Calculated properties

crystal  space group  system  theory  remark  result
ScNbRu4  F-43m  on the lattice of ScNbCo4  vdW-DF-cx  -  electronic DOS in a window of about ±0.2 eV centered on the Fermi energy 0.925 states/eV per atom
ScGe  Cmcm  +3% shear strain between [001] and [100]  BLYP  -  electronic DOS in a window of about ±0.2 eV centered on the Fermi energy 0.568 states/eV per atom; average electron speed at the Fermi level 3.999 10⁵ m/s; strain energy 4.484 meV atom⁻¹; shear stress component 2.374 GPa
GaZr4Si  I422  -  PBEsol  -  electronic DOS in a window of about ±0.2 eV centered on the Fermi energy 0.740 states/eV per atom; polycrystalline shear modulus in the Voigt-Reuss-Hill approximation 75.01 GPa; VRH-averaged elastic modulus E 187.3 GPa; stiffness matrix element C11 192.9 GPa; stiffness matrix element C12 81.73 GPa; stiffness matrix element C13 89.04 GPa
InZnRh2  P4/mmm  constrained to the Rh2ZnAl lattice  BEEF-vdW  -  electronic DOS in a window of about ±0.2 eV centered on the Fermi energy 0.302 states/eV per atom; average electron speed at the Fermi level 6.367 10⁵ m/s
Fe2RuZn3  P4/mmm  on the lattice of Fe2RuAl3  HSE06  doubtful: it relaxed to a cell whose proportions differ from the given one's by over 8%  electronic DOS in a window of about ±0.2 eV centered on the Fermi energy 0.307 states/eV per atom; degree of spin polarisation around EF -24.90 %; maximum local spin moment 3.213 μB
SnNi  P6_3/mmc  constrained to the PtSn lattice  HISS  -  electronic DOS in a window of about ±0.2 eV centered on the Fermi energy 0.401 states/eV per atom; degree of spin polarisation around EF -3.95 %; maximum local spin moment 0.174 μB
Ti2AgB2  Cmmm  -  LDA (VWN)  -  electronic DOS in a window of about ±0.2 eV centered on the Fermi energy 0.516 states/eV per atom
InMo3  P4/mmm  constrained to the Ta3In lattice  r2SCAN  -  electronic DOS in a window of about ±0.2 eV centered on the Fermi energy 0.664 states/eV per atom; average electron speed at the Fermi level 3.356 10⁵ m/s; polarization-averaged intraband plasma energy 3.797 eV; in-plane Drude plasma frequency 4.221 eV; Drude plasma energy ħω_p along the c axis 2.761 eV; product of resistivity and electron mean free path, averaged over directions 15.99 10⁻¹⁶ Ω m²
AlPdCuZr  F-43m  -  LDA  -  electronic DOS in a window of about ±0.2 eV centered on the Fermi energy 0.397 states/eV per atom; average electron speed at the Fermi level 4.316 10⁵ m/s
SnFe3Ge2  P6/mmm  -1.5% uniaxial strain along [11-20]  HISS  -  electronic DOS in a window of about ±0.2 eV centered on the Fermi energy 0.257 states/eV per atom; degree of spin polarisation around EF 4.91 %; maximum local spin moment 2.945 μB; strain energy 2.367 meV atom⁻¹; uniaxial stress (+ tensile, − compressive) -3.222 GPa
YCo2Si2  I4/mmm  -  PBEsol+SOC  -  electronic DOS in a window of about ±0.2 eV centered on the Fermi energy 0.590 states/eV per atom
BaPtBiO6  P312  +1% uniaxial strain along [11-20], other dimensions held  v2-sregTM  -  electronic DOS in a window of about ±0.2 eV centered on the Fermi energy 0.874 states/eV per atom
SrAlSi2  P-3m1  -  PBEsol  doubtful  electronic DOS in a window of about ±0.2 eV centered on the Fermi energy 0.225 states/eV per atom
Sn2HfTe6  P-3m1  -  rVV10  -  electronic DOS in a window of about ±0.2 eV centered on the Fermi energy 0.523 states/eV per atom
SnGe5  P3m1  under an applied pressure of 4.5 GPa  LDA  -  electronic DOS in a window of about ±0.2 eV centered on the Fermi energy 0.046 states/eV per atom
Ba2P  Fm-3m  -  LDA  -  electronic DOS in a window of about ±0.2 eV centered on the Fermi energy 0.888 states/eV per atom; average electron speed at the Fermi level 3.198 10⁵ m/s; polycrystalline shear modulus in the Voigt-Reuss-Hill approximation 8.91 GPa; VRH-averaged elastic modulus E 24.64 GPa; stiffness matrix element C11 61.96 GPa; stiffness matrix element C12 21.69 GPa
MnPd5  Cmmm  -  optB88-vdW  -  electronic DOS in a window of about ±0.2 eV centered on the Fermi energy 1.113 states/eV per atom; degree of spin polarisation around EF 6.79 %; maximum local spin moment 4.038 μB
ZnCaSi  C2/m  constrained to the CaZnAl lattice  PBEsol  -  electronic DOS in a window of about ±0.2 eV centered on the Fermi energy 0.313 states/eV per atom; polarization-averaged intraband plasma energy 3.036 eV; product of resistivity and electron mean free path, averaged over directions 28.91 10⁻¹⁶ Ω m²
Zr2AgGa  P4/mmm  -  PBEsol  -  electronic DOS in a window of about ±0.2 eV centered on the Fermi energy 0.824 states/eV per atom; average electron speed at the Fermi level 3.859 10⁵ m/s; polycrystalline shear modulus in the Voigt-Reuss-Hill approximation 44.59 GPa; VRH-averaged elastic modulus E 118.9 GPa; stiffness matrix element C11 145.9 GPa; stiffness matrix element C12 99.70 GPa
AlB2-type zirconium boride  -  -  optB86b-vdW  -  electronic DOS in a window of about ±0.2 eV centered on the Fermi energy 0.109 states/eV per atom
Ru3Nb2La  P4/mmm  (100) plane strained biaxially by +2.4%, remaining dimensions unchanged  vdW-DF3-opt2  -  electronic DOS in a window of about ±0.2 eV centered on the Fermi energy 0.712 states/eV per atom
Hg3MgO4  I4/mmm  -  WC  -  electronic DOS in a window of about ±0.2 eV centered on the Fermi energy 0.100 states/eV per atom
TiPS  P4/nmm  constrained to the ZrPS lattice  r2SCAN  -  electronic DOS in a window of about ±0.2 eV centered on the Fermi energy 0.431 states/eV per atom; polarization-averaged intraband plasma energy 3.762 eV; in-plane Drude plasma frequency 4.569 eV; Drude plasma energy ħω_p along the c axis 0.839 eV; product of resistivity and electron mean free path, averaged over directions 17.44 10⁻¹⁶ Ω m²; resistivity–mean free path product in the basal plane 11.87 10⁻¹⁶ Ω m²
Ni2BaAs2  P-3m1  -  TM  -  electronic DOS in a window of about ±0.2 eV centered on the Fermi energy 0.609 states/eV per atom